Computed values

Crystal	Symmetry	System	Theory	Remark	Result
reaction Ti(N(CH3)2)Cl2* → Ti(N(CH3)2)Cl* + Cl* on Si-terminated C49-TiSi2(021) (axes a < c < b)	-	-	harmonic transition-state theory on optB88-vdW//rev-vdW-DF2	the same calculation in rev-vdW-DF2 missed its lab check on barriers	base-10 logarithm of the forward reaction rate constant in s⁻¹ at 200 °C 9.8; base-10 logarithm of the forward reaction rate constant in s⁻¹ at 300 °C 10.2; base-10 logarithm of the forward reaction rate constant in s⁻¹ at 400 °C 10.4; log10 of the backward rate constant in site⁻¹ s⁻¹ at 300 °C and unit coverages 6.8
pristine Au(111)	-	ordered monolayer of the thiol C11H24OS (R-SH → RS* + ½ H2, R = 11-hydroxyundecyl), 5.49 molecules/nm², 2 per cell	BEEF-vdW on rev-vdW-DF2 geometries	not checked against measurements; without the herringbone reconstruction	Φ_bare 5.37 eV
aminated m-HfO₂(001) with 3.8 bridging NH₂/nm² and 3.8 bridging OH/nm²	-	surface Hf atom (bonded to 6 O, and to O of the adsorbate; 1.6 Å below the adsorbate-free surface's top heavy atom) beside reacted H2O (split into OH (on Hf) and H (on N)), surface coverage 0.95 nm⁻²	r²SCAN+rVV10	the surface is metastable, as it has a lower form; other products may be lower	smallest bonded Hf–O distance 2.04 Å; largest bonded Hf–O distance 2.27 Å; Hf–O bond length to the adsorbate 2.21 Å
P6_3mc AlN with a substitutional O_N concentration of 6.7×10²⁰ cm⁻³ (1.39% of N sites)	-	periodically repeated neutral dopants, lattice constants fixed at the undoped r2SCAN values, no SOC	TASK on r²SCAN geometries	not checked against measurements; one dopant per cell can't show mixed charge states	number of free electrons donated by each dopant atom 1
iridium oxide	P4₂/mnm, #136	V_O–S complex, S coordinated by 3 Ir and 1 O, vacancy formation energy included, S from H₂S releasing H₂, removed O referenced to elemental O	r²SCAN	not checked against measurements	solution energy without ZPE correction 2.65 eV; E_sol (with ZPE) 2.60 eV
Al(CH3)2 adsorbed on Al/Ni-terminated NiAl(110) precovered with 22.4 Ni per nm²	-	0.94 nm² cell	optB88-vdW//rev-vdW-DF2	the same calculation in rev-vdW-DF2 missed its lab check on clean surfaces; an adsorbed state may be short-lived	ΔE_f (vs. Al(s), CH₄(g), H₂(g)) -0.71 eV; adsorption energy relative to that on the clean surface (positive = destabilized) -0.78 eV
formation of RuH(GeH₃)(CO)₃ from Ru(CO)₃ and GeH₄ by gas-phase oxidative addition	-	-	ωB97X-D3(BJ)	-	Hirshfeld partial charge on the Ru atom of the first reactant 0.20 e; second reactant's reacting Ge–H bond length 1.53 Å; Mayer bond order of the second reactant's reacting germanium–hydrogen bond 0.96; Hirshfeld partial charge on the Ge atom of the second reactant 0.24 e
the gas-phase ligand exchange InHF2 + SiH4 → InH2F + SiH3F	-	-	PW6B95-D3(BJ)//ωB97X-D3(BJ)	not checked against measurements	ΔH of reaction at 298 K -68.2 kJ mol⁻¹
rock salt AlN with P on 4.17% of the anion sites	-	stress-free, Al48P2N46 cell	DFT-LDA	the same calculation in HSE06 missed its lab check	computed E_g (counting any defect levels) 2.61 eV
(110)-oriented GaP surface, otherwise free of adsorbates	-	reaction C2H5* + H* → C2H6(g) (recombinative desorption) at two bonded surface atoms (Ga-C2H5 and P-H), periodic cell with a 1.25 nm² cross section	r²SCAN+rVV10	-	zero-point correction to the activation barrier -0.07 eV; ZPE correction to the reaction energy, to the separated products 0.05 eV
amorphous In-Ga-Zn-O (In:Ga:Zn = 4:1:1)	-	O atom (bonded to 4 In; 3.12 Å from the defect) at an O vacancy with one H 3.7 Å away (charge -1; as H on metal; the missing O was bonded to 4 In; the metals nearest to the vacant site are Ga at 1.7 Å, In at 1.7 Å, In at 1.8 Å, In at 3.2 Å and Zn at 3.6 Å)	HSE06 on r²SCAN geometries	such values missed their lab check; a learned potential made the glass; it may ionize in a larger cell; metals trap two of the electrons, and in HSE06 such forms are almost never as stable as charge +1	nuclear quadrupole coupling constant C_Q of ¹⁷O 1.85 MHz
4H-silicon carbide	-	C-site S adjacent to N at an interstitial site, 4H polytype, charge 0, spin 1/2, on the hexagonal site of C, about C1 symmetry, nucleus: Si with 3 C at 1.84 to 1.88 Å, 1 S at 2.14 Å and 1 Si at 2.63 Å, with the most spin	PBEsol on HSE06 geometries	this charge is never the stable one	atomic spin population (Voronoi partitioning) 0.199 electrons
an O vacancy with added H near the interface of amorphous Al2O3 on β-Ga2O3(-201)	-	3.1 Å into the amorphous Al2O3 from interface 1	HISS	one site in one model; one charge is only metastable; the passivant doesn't stay bonded at the defect; includes a wider rearrangement of the stack; its depth differs with its charge; the same calculation in HSE06 missed its lab check	ε(+3/+2) − E_VBM(β-Ga₂O₃) 5.70 eV
α-cristobalite SiO₂(101) slab terminated by 2.4 Me3SiO and 2.4 OH groups per nm² of surface	-	C atom (in a molecule with no bond to the surface; bonded to H and 2 N; C-N 1.32 to 1.34 Å) of intact adsorbed 1,2,4-triazole, surface coverage 0.61 nm⁻²	r²SCAN on r²SCAN+rVV10 geometries	one of several forms of this termination	net Bader charge of the carbon atom in the ground state 1.14 e; q_Bader(C) with the core hole (hole charge included) -0.19 e; extra electrons in the adsorbate's Bader volumes with the core hole relative to the ground state (overestimate of charge transfer) 0.10
the reaction N2H4* → NH2NH* + H* on Mo(321) precovered with 12.6 NH per nm²	-	1.11 nm² cell	rev-vdW-DF2	this method missed its lab check on clean surfaces' barriers	activation energy from the adsorbed reactant 0.64 eV; activation energy of the reverse reaction from the separately adsorbed products 1.82 eV; coverage-induced shift of the transition-state energy from its clean-surface value, both relative to the gas phase 0.80 eV
HfSiO4	I41/amd	P on Si's site next to P on Si's site, charge -1, spin 1/2, about C1 symmetry, nucleus: Si with 4 O at 1.61 to 1.63 Å, 5.48 Å from the atom with the most spin	HSE	this charge is never the stable one; the isotropic part lacks core polarization	²⁹Si HFC A_xx (principal value of smallest magnitude) -1.97 MHz; middle principal silicon-29 HFC value by magnitude -2.05 MHz; ²⁹Si A-tensor eigenvalue of greatest magnitude -2.66 MHz
H₃O⁺-promoted hydrolysis in water of the Y-O bond in Y(OH)₂(H₂O)-OSi(OH)₃, a cluster model of yttrium silicate	-	explicit solvation by 3 extra waters, 1 molar etchant, hydrolytic mechanism	ωB97M-V/C-PCM//B3LYP-D4	this method missed its lab check; the change with temperature is unreliable; the metal has fewer neighbors than in many solids, so may react far more easily than its film; the metal may hold too few waters; ωB97M-V's barriers on metals are below measured ones; forms with a further bridge, which can be much lower, were left out	decadic logarithm of the Eyring–Polanyi rate per bond in s⁻¹ at 80 °C with etchant at 1 mol dm⁻³ 4.6; decadic logarithm of the Eyring–Polanyi rate per bond in s⁻¹ at 160 °C with etchant at 1 mol dm⁻³ 5.9
a-InGaZnO₄ (6.9 OH/nm²)	-	band of the bend of OH bonded to Ga and In (the 4th highest in wavenumber of 4 such; 2 modes per cell) at the reacting site after the step O-H* + WF6 → O-WF5* + HF, lateral cell size 1.2 nm²	r²SCAN+rVV10	such values missed their lab check in r2SCAN+rVV10; one small patch, and a learned potential made the glass; the product may have lower forms	ω_harm (intensity-weighted mean) 488 1/cm; ω_harm (D in place of H) 409 1/cm
otherwise H-passivated Si(110) surface	-	reaction NH3(g) → NH2* + H* (dissociative adsorption) at two top atoms that face each other across a trough (bare Si and bare Si), 1.25 nm² slab cell	rev-vdW-DF2//r²SCAN+rVV10	not checked against measurements	energy of adsorption before reaction, with negative values for bound states -1.67 eV; reaction energy ΔE, separated reactants → product -2.45 eV
vacancy-compensated In-doped HfO₂ (monoclinic, P21/c) with 6.25% In on cation sites and 1.56% vacancies on O sites	-	+2% biaxial strain relative to the polar phase's (111) plane, lowest-energy orientation for this phase, one Hf₃₀In₂O₆₃ SQS cell	r²SCAN	not checked against measurements	relative energy (polar Pca2_1 film = 0) -15.4 meV per formula unit
β-Si₃N₄(0001) with 6.0 Si-H and 6.0 NH per 100 Å²	-	etch step (*N)2(*NH)SiH + HF(g) + H2O(g) → (*N)2SiHF···*NH2 + H2O(g) (HF adding across the Si-N back bond (to *NH), with H2O as the proton's relay), periodic slab with a lateral area of 1.50 nm²	HSE06-D3(BJ)//r²SCAN+rVV10	-	E_LUMO − E_vac of the slab (after the step, any gaseous product desorbed) -1.07 eV
amorphous In-Ga-Zn-O (In:Ga:Zn = 2:1:2)	-	O atom (neighbours Zn at 1.93 Å (which has 4 O), In at 2.04 Å (5 O), In at 2.20 Å (6 O)), pristine structure from quench run 6, 1 eV line broadening, absolute energy scale set by the measured peak of ZnO	LAK with a full core hole on r²SCAN geometries	such values missed their lab check; a learned potential made the glass	photon energy of the 5th of 5 absorption maxima at the oxygen K edge 545.4 eV
C	Fd-3m	Mg on C's site next to a vacancy of C, net spin 1 μB at charge +1 and 0 μB at charge 0	HISS	the spin is unsure; may be a broken-symmetry spin state; such values missed their lab check	spectral width of the emission at T = 0 K (e⁻ capture, initial q = +1) 0.28 eV; emission bandwidth at 0 K for hole capture by a center of charge 0 0.28 eV
α-Al2O3	R-3c	Li on Al's site, net spin 2 μB at charge +2 and 1 μB at charge +1	DD-r²SCAN	such barriers missed their lab check, and real ones can be far lower	classical hole-capture energy barrier from the crossing of the configuration-coordinate curves, initial charge +1 0.01 eV; E_b (Marcus), hole capture, q = +1 0.02 eV